Formula & Case & Method & Remark & Average in-plane Young's modulus of the sheet [N/m] \\
\hline
Ta3Se2S4 & freestanding sheet & PET-OMat-S (machine-learned potential) & - & 75.01 \\
ordered InSe0.5S0.5 & freestanding sheet & DFT-PBEsol & - & 53.40 \\
Sb2SeTe2 & freestanding sheet & DFT-PBEsol & - & 58.32 \\
Si (elemental silicon) & freestanding sheet & DFT-PBE & - & 70.10 \\
ordered In0.5Ga0.5O & freestanding sheet & DFT-PBE & - & 90.29 \\
InBiPF & freestanding sheet & MACE-MPA-0 (machine-learned potential) & - & 36.69 \\
Bi & sheet & PET-OMat-S (machine-learned potential) & - & 22.00 \\
MoSe2 (molybdenum(IV) selenide) & freestanding sheet & MACE-MPA-0 (machine-learned potential) & - & 99.14 \\
MoSSe & freestanding sheet & GFN1-xTB (tight binding) & - & 76.28 \\
ZnCl2 (zinc(II) chloride) & freestanding sheet & MACE-MPA-0+D3(BJ) (machine-learned potential) & - & 19.65 \\
TiSe2 (titanium(IV) selenide) & freestanding sheet & PET-OMAD-S (machine-learned potential) & - & 53.59 \\
WSe2 (tungsten(IV) selenide) & freestanding sheet & GFN1-xTB (tight binding) & - & 106.7 \\
BP (boron monophosphide) & freestanding sheet & PET-OMat-S (machine-learned potential) & - & 128.4 \\
GeSe (germanium(II) selenide) & freestanding sheet & DFT-PBEsol & - & 46.47 \\
SnCl2 & sheet & SCAN & - & 18.74 \\
MoTe2 & sheet & DFT-r2SCAN & - & 82.06 \\
WSSe & sheet & DFT-PBE & - & 125.3 \\
PbSe (lead monoselenide) & freestanding sheet & DFT-PBE & - & 47.67 \\
GeSb2S4 & freestanding sheet & PET-OMAD-S (machine-learned potential) & - & 63.01 \\
PtS2 (platinum disulphide) & freestanding sheet & GFN1-xTB (tight binding) & - & 50.75 \\
In2TeSe & sheet & PET-MAD-S 1.6 (machine-learned potential) & - & 45.56 \\
ordered Sn0.5Ge0.5O & freestanding sheet & PET-OMAD-S (machine-learned potential) & doubtful: it relaxed to a cell whose proportions differ from the given one's by over 8% & 42.02 \\
InSe (indium(II) selenide) & freestanding sheet & PET-MAD-S 1.6 (machine-learned potential) & - & 49.91 \\
WTe2 (tungsten(IV) telluride) & freestanding sheet & LAK & - & 86.97 \\
TaSe2 (tantalum(IV) selenide) & freestanding sheet & PET-OMAD-S (machine-learned potential) & - & 70.23 \\
Sn2GeS6 & freestanding sheet & PET-OMat-S (machine-learned potential) & - & 67.48 \\
GaTe & sheet & PBEsol+D3 & - & 60.82 \\
TiSnS4 & freestanding sheet & optB88-vdW & - & 62.66 \\
ordered AlSe0.5S0.5 & freestanding sheet & DFT-PBEsol & - & 75.73 \\
LiAlI4 (lithium aluminum iodide) & freestanding sheet & DFT-PBEsol & - & 27.37 \\
Tl2Se (dithallium selenide) & freestanding sheet & DFT-PBEsol & - & 10.35 \\
BN (boron nitride) & freestanding sheet & DFT-PBE & - & 274.2 \\